BiSbSe2Te (R3m) by DFT (LDA) → lowest zone-center optical phonon frequency (negative if imaginary) 52.39 1/cm
Ta2NbN3 (P-62c) by PET-OMat-S (machine-learned potential) → lowest zone-center optical phonon frequency (negative if imaginary) 155.8 1/cm
Na4TlCl4Br (R-3m) by DFT-PBEsol → lowest zone-center optical phonon frequency (negative if imaginary) 32.76 1/cm, average high-frequency dielectric constant 3.064, n_avg (long-wavelength limit, mean over directions) 1.750, ne − no -0.017
ordered Sc0.8In0.2N (I4/mmm) by DFT-PBEsol → lowest zone-center optical phonon frequency (negative if imaginary) 87.32 1/cm
PtPd2Bi3 (R-3c) by DFT-PBEsol → lowest zone-center optical phonon frequency (negative if imaginary) 52.16 1/cm
ordered K2Se0.5Te0.5 (R-3m) by MACE-MPA-0 (machine-learned potential) → lowest zone-center optical phonon frequency (negative if imaginary) 44.50 1/cm
ScNbSi2 (Pmn21) by DFT-PBE → lowest zone-center optical phonon frequency (negative if imaginary) 151.2 1/cm
PbSnSTe (R3m) by SevenNet-l3i5 (machine-learned potential) → lowest zone-center optical phonon frequency (negative if imaginary) 17.97 1/cm